crystal & space group & case & theory & remark & result \\
\hline
CaAgGa3 & I4mm & - & DFT-PBEsol & - & ΔEf -0.38 eV atom⁻¹ \\
tin(II) oxalate (SnC2O4) & C2/c & -1.5% (001) biaxial strain & vdW-DF-cx & doubtful & mh* (harmonic average over directions) 1.343 m0 \\
Ba2RuZnN & P4/mmm & - & DFT-r2SCAN & - & unit-cell parameter a 5.752 Å; c 3.808 Å; density 5.998 g cm⁻³; mean NN distance 2.602 Å \\
TaW3 & Immm & +3% biaxial strain in the (100) plane, other dimensions held & PET-OMAD-S (machine-learned potential) & - & elastic strain energy 50.69 meV atom⁻¹; average of the two in-plane principal stresses (tension taken as positive) 15.93 GPa \\
IrNi3Ru6Al2 & P3m1 & - & LDA (VWN) & - & average DOS within approximately ±0.4 eV of the Fermi level 1.247 states/eV per atom \\
SrPbGe2O6 & Fm-3m & +0.75% strain applied along the [111] axis & SCAN0 & - & calculated direct gap Eg,dir 2.911 eV \\
VBAsO & P4/nmm & - & MS2 & - & magnetic moment per atom 0.66 μ_B/atom \\
Ga5P2AsSb2 & I-4m2 & - & DFT-r2SCAN & - & mh* (harmonic average over directions) 0.127 m0 \\
ordered AlCl0.5Br2.5 & Pm & - & G0W0+BSE & - & binding energy of the lowest Q = 0 exciton 1.729 eV; EX (lowest bright state) 5.895 eV; index of refraction n at a wavelength of 589 nm accounting for electron-hole attraction 1.697 \\
W2Rh2CoAl5 & P1 & P1 order & DFT-PBEsol & - & ΔEf -0.46 eV atom⁻¹ \\
Pb2HfSnO6 & P4/mmm & - & evGW0@r²SCAN & - & calculated bandgap energy 2.68 eV \\
Ni3InSn2 & P6/mmm & - & DFT-r2SCAN & - & atomic volume 17.0 Å^3/atom \\
ScMn6Al2Ge4 & P-6m2 & AFM, alternating (0001) planes & TASK & - & magnetic moment per atom 0.00 μ_B/atom \\
PbGeTeO6 & P-6c2 & - & mBEEF & - & ΔEf -1.53 eV atom⁻¹ \\
IrRu & P-3m1 & - & BLYP & - & atomic volume 14.9 Å^3/atom \\
Ba2ScBiO6 & R-3 & using the Pb2ScBiO6 cell parameters & DFT-HSE06 & - & average electron effective mass 0.53 m0 \\
PbHfSe3 & Amm2 & - & DFT-HSE06 & - & calculated bandgap energy 0.62 eV \\
Al6Se3S2 & R-3m & using the In6Se3S2 cell parameters & DFT (LDA) & - & average DOS within approximately ±0.4 eV of the Fermi level 0.195 states/eV per atom \\
C4H9P7 & P2_1/m & - & r²SCAN+D3(BJ) & - & calculated bandgap energy 0.00 eV \\
NiCo6In & P4/mmm & - & DFT-PBEsol & - & atomic volume 11.5 Å^3/atom \\
SrBiFeNbO6 & R3 & - & PBEsol+SOC & - & maximum local spin moment 3.556 μB; maximum absolute m_orb over all atomic sites 0.041 μB \\
Sc4PtAu2Ga & R-3m & using the Sc4PtCu2Ga cell parameters & DFT-r2SCAN & - & elastic constant C33 255.5 GPa; elastic constant C44 44.28 GPa; Poisson's ratio (Voigt–Reuss–Hill average) 0.355; vL (polycrystal) 4.695 km/s; shear sound speed (polycrystalline) 2.223 km/s; elastic Debye temperature θD 286.4 K \\
MgSe2 & Pa-3 & on the lattice of MgTe2 & rSCAN & - & calculated direct gap Eg,dir 1.871 eV \\
ZrW3 & Immm & - & revTPSS & - & average DOS within approximately ±0.2 eV of the Fermi level 0.668 states/eV per atom; mean Fermi velocity ⟨vF⟩ 5.154 10⁵ m/s \\